Calculated properties

rhombohedral ordered Sc0.5In0.5N in R-3m by PET-OMat-S (machine-learned potential) => K_0 176 GPa
monoclinic Sc2GeSiO7 in Cm by SevenNet-0 (machine-learned potential) => K_0 143 GPa
trigonal ordered W0.5Mo0.5Se0.5S1.5 in P3m1 by r²SCAN+D3(BJ) => K_0 59 GPa
monoclinic Ge2SnN4 in Pm by PET-OMAD-S (machine-learned potential) => K_0 102 GPa